Crystal  Symmetry  Method  Volume [Å³ per atom]
Zr2Ir2Zn  P4/mbm  GGA-PBEsol  18